Calculated properties

GGA-PBE gives InBi (space group Immm) (+0.5% uniaxial strain along [100]) a near-Fermi-level density of states (DOS, window half-width ≈ 0.2 eV) of 0.438 states/eV per atom and a mean Fermi speed of 11.52 10⁵ m/s.

vdW-DF-C09 predicts that La2TiScO6 (space group P4/mmm) has a near-Fermi-level density of states (DOS, window half-width ≈ 0.2 eV) of 0.384 states/eV per atom.

r2SCAN+rVV10 predicts that MnFeSe2 (space group P-4m2) has a near-Fermi-level density of states (DOS, window half-width ≈ 0.2 eV) of 0.470 states/eV per atom, a mean Fermi speed of 3.631 10⁵ m/s, a spin polarization ratio near the Fermi energy of 2.44 % and a largest local spin magnetic moment μ_spin of 2.801 μB.

WC gives MoW2NbC4 (space group Pmm2) (lattice parameters set to CrW2NbC4 values) a near-Fermi-level density of states (DOS, window half-width ≈ 0.2 eV) of 0.347 states/eV per atom.

GGA-PBEsol gives BiNb2Ge2Sb (space group P4mm) (biaxial ε_∥ = -0.8%, (100) plane) a near-Fermi-level density of states (DOS, window half-width ≈ 0.2 eV) of 0.281 states/eV per atom, a total energy per atom referenced to zero strain of 2.057 meV atom⁻¹ and an average in-plane stress (σ_xx + σ_yy)/2 (tensile > 0) of -1.982 GPa.

TPSS gives ZrTi2N3 (space group P-3m1) a near-Fermi-level density of states (DOS, window half-width ≈ 0.2 eV) of 0.357 states/eV per atom.

GGA-PBEsol predicts that Ba2TiVS6 (space group P-3m1) (-0.75% uniaxial strain along [11-20]) (remark: doubtful) has a near-Fermi-level density of states (DOS, window half-width ≈ 0.2 eV) of 0.334 states/eV per atom.

GGA-PBEsol predicts that Li2PdIn (space group F-43m) (+1.5% uniaxial strain along [111]) has a near-Fermi-level density of states (DOS, window half-width ≈ 0.2 eV) of 0.370 states/eV per atom, a mean Fermi speed of 8.850 10⁵ m/s, a total energy per atom referenced to zero strain of 0.911 meV atom⁻¹ and a σ (uniaxial, tension positive) of 1.459 GPa.

AM05 gives Cd3B2Pb3C2 (space group P-6m2) (lattice parameters set to Cd3B2Sn3C2 values) a near-Fermi-level density of states (DOS, window half-width ≈ 0.2 eV) of 0.358 states/eV per atom.

MS2 predicts that NaTl-type LiAl (at a pressure of 12 GPa) has a near-Fermi-level density of states (DOS, window half-width ≈ 0.2 eV) of 0.080 states/eV per atom.

GGA-PBEsol predicts that SnSi3C2Ge2 (space group P3m1) has a near-Fermi-level density of states (DOS, window half-width ≈ 0.2 eV) of 0.218 states/eV per atom.

GGA-PBE predicts that Au3PdSn4 (space group P2/m) (-1% uniaxial strain along [100]) has a near-Fermi-level density of states (DOS, window half-width ≈ 0.2 eV) of 0.347 states/eV per atom, a total energy per atom referenced to zero strain of 0.793 meV atom⁻¹ and a σ (uniaxial, tension positive) of -1.032 GPa.

GGA-PBEsol predicts that Co2Pt2SnSb (space group R3m) has a near-Fermi-level density of states (DOS, window half-width ≈ 0.2 eV) of 1.535 states/eV per atom, a spin polarization ratio near the Fermi energy of -70.80 % and a largest local spin magnetic moment μ_spin of 1.719 μB.

optB88-vdW predicts that AuIn3 (space group Pm-3n) (on the lattice of AuTl3) has a near-Fermi-level density of states (DOS, window half-width ≈ 0.2 eV) of 0.392 states/eV per atom.

GGA-PBE gives In3AlNSb3 (space group Pmm2) (biaxial ε_∥ = -0.5%, (001) plane) a near-Fermi-level density of states (DOS, window half-width ≈ 0.2 eV) of 0.222 states/eV per atom, a total energy per atom referenced to zero strain of 0.313 meV atom⁻¹ and an average in-plane stress (σ_xx + σ_yy)/2 (tensile > 0) of -0.315 GPa.

GGA-PBE gives NbWSi4 (space group Amm2) (biaxial ε_∥ = +1.5%, (010) plane) a near-Fermi-level density of states (DOS, window half-width ≈ 0.2 eV) of 0.612 states/eV per atom, a total energy per atom referenced to zero strain of 5.292 meV atom⁻¹ and an average in-plane stress (σ_xx + σ_yy)/2 (tensile > 0) of 3.846 GPa.